Calculated properties

cleavage by HF2⁻ in water of the Si–N bond of a corner Si(OH)-NH unit in the silicon nitride cage cluster Si4(NH)6 with its remaining corners capped by H, adduct-free direct pathway, 1 M etchant, 3 added explicit waters by PBE0-D3(BJ)/SMD//B3LYP-D4 (remark: this method missed its lab check) → Gibbs energy of the reactant complex relative to the separated reactants (25 °C) 6.1 kJ/mol, Gibbs energy of the transition state relative to the separated reactants (Si-F forms and Si-N breaks, 25 °C) 35.8 kJ/mol, Gibbs energy of the product complex relative to the separated reactants (25 °C) -99.0 kJ/mol
gaseous MoMeCl2⁺, triplet, cation of: dichloro(methyl)molybdenum by r²SCAN-D4//ωB97X-D3(BJ) (remark: the singlet is spin-contaminated, so the true gap is probably about twice this) → electronic energy of the singlet relative to the triplet 0.29 eV
C in place of one Rh atom 2.2 Å below the stepped Rh(211) surface, C relaxes off the site by RPBE on rescaled rev-vdW-DF2 geometries (remark: the same calculation in rev-vdW-DF2 missed its lab check on pure metals; metastable, as a structure with a displaced host atom lies lower) → substitution energy (C taken from gaseous CH4 minus 2 H2, Rh returned to solid Rh) 2.36 eV, segregation energy (from the like site 4.5 Å deep, negative if this site is favored) -1.20 eV
amorphous InGaZnO4 of low density (5.24 g/cm³), O atom (bonded to 1 In and 3 Zn; 3.64 Å from the defect) at interstitial H (charge -1; as H on metal; nearest metals Zn at 1.6 Å, Zn at 1.8 Å, Zn at 3.3 Å, Ga at 3.4 Å and Ga at 3.7 Å) by r2SCAN (remark: such values missed their lab check; a learned potential made the glass; usually not the lowest form at this charge) → quadrupole coupling C_Q of ¹⁷O 2.73 MHz, field-gradient asymmetry η 0.36
InHI⁻ + I dissociation channel of electron attachment to an isolated InHI2 molecule by PBE0-D3(BJ)//ωB97X-D3(BJ) (remark: not checked against measurements) → thermochemical threshold energy at 0 K 0.55 eV
W(110)-(2×1)-O (0.5 ML, threefold hollow sites), full inhibitor layer of (dimethylamino)trimethylsilane (bound by SiMe3(NMe2) → SiC3H9* + C2H6N*), inhibitor coverage 1.2 nm⁻² (molecules), 1.70 nm² cell by r²SCAN+rVV10 (remark: this method missed its lab check on layers' densities and losses; sensitive to the site) → mean reaction energy per molecule -1.83 eV, reaction energy of putting back the most weakly held molecule -1.70 eV
amorphous In-Zn oxide (In:Zn = 1:3), Zn atom (neighbours O at 1.91, 1.95 and 1.96 Å; nearest metal Zn at 2.84 Å; 2.03 Å from the defect) at an O vacancy (charge +1; the missing O was bonded to 1 In and 3 Zn; nearest metals Zn at 1.9 Å, Zn at 2.0 Å, Zn at 2.1 Å, In at 2.2 Å and Zn at 3.1 Å) by HSE06 on r²SCAN geometries (remark: a learned potential made the glass; it may ionize in a larger cell; this form is never the stable one in HSE06) → net s spin on the atom (in its PAW sphere) 0.016 electrons, net p spin on the atom (in its PAW sphere) 0.025 electrons, net d spin on the atom (in its PAW sphere) 0.011 electrons
gas-phase reaction Cu(nacnac)(CO) → Cu(nacnac) + CO, nacnac: N,N'-dimethyl-2,4-pentanediiminato by r²SCAN-D4//PBE0-D3(BJ) (remark: this method missed its lab check) → bond dissociation enthalpy at 298 K 178.5 kJ/mol
amorphous In-Ga-Zn oxide (In:Ga:Zn = 3:1:1), O atom (of a hydroxyl; neighbours Zn at 2.07 Å (which has 5 O), Zn at 2.24 Å (4 O), In at 2.27 Å (6 O); H at 0.982 Å; 0.98 Å from the defect) at interstitial H (charge -1; as a hydroxyl; nearest metals Zn at 2.3 Å, Zn at 2.4 Å, Ga at 2.5 Å, Ga at 2.6 Å and In at 2.6 Å) by r²SCAN ΔSCF (remark: a learned potential made the glass; it may ionize in a larger cell; metals trap two of the electrons, and in HSE06 such forms are almost never as stable as charge +1; without the cell's charged background, about 0.2 eV higher per unit of positive charge) → core-level O 1s binding-energy shift (relative to its element's mean in the defect-free film) 1.42 eV
gas-phase dissociative ionization e⁻ + Ga(C5Me5)Me → Ga(C5Me5) + CH3⁺ + 2 e⁻ by r²SCAN-D4//ωB97X-D3(BJ) (remark: not checked against measurements) → thermochemical threshold energy at 0 K 10.51 eV
3C-SiC (F-43m), B on C's site, 3C polytype, charge 0, spin 1/2, about C1 symmetry, nucleus: C with 4 Si at 1.88 to 1.91 Å, 3.04 Å from the atom with the most spin by r²SCAN on HSE06 geometries → net spin on the atom (in its Voronoi cell) 0.055 electrons
gas-phase abstraction pathway from AlCl3 + SiH3 to AlCl2 + SiH3Cl by PW6B95-D3(BJ)//ωB97X-D3(BJ) (remark: the same calculation in ωB97M-V missed its lab check on activation energies; the saddle lies below the separated products) → activation enthalpy at 298 K (from separated reactants, doublet path) 10.2 kJ/mol
otherwise chlorine-covered silicon (001)-(2×1) surface, reaction H2S(g) → SH* + H* (dissociative adsorption) at the two atoms of one dimer (bare Si and bare Si), surface cell area 2.36 nm² by HSE06-D3(BJ)//r²SCAN+rVV10 with a CCSD(T) cluster correction (remark: r2SCAN+rVV10 missed its lab check on barriers) → activation barrier (from the adsorbed state) 0.40 eV, transition-state energy (relative to the separated reactants) -0.73 eV, reverse barrier 2.03 eV
CsCl-type MgRh (Pm-3m), cell and coordinates from the r²SCAN meta-GGA by r2SCAN → mean Fermi velocity 8.17 ×10⁵ m/s
gas-phase dissociation RuCpEt(CO) → RuCp(CO) + C2H5 by PBE0-D3(BJ)//ωB97X-D3(BJ) (remark: not checked against measurements) → bond dissociation energy at 0 K 2.92 eV
2H-WSe2, Au substitutional on W by G₀W₀@r²SCAN + r²SCAN+rVV10 relaxation energies (remark: spin-orbit coupling matters here, and is left out; less sure for a partly filled d or f shell; a charge may not be stable; not converged with the cell's size; not checked against measurements) → transition level above valence band (-1/-2) 1.24 eV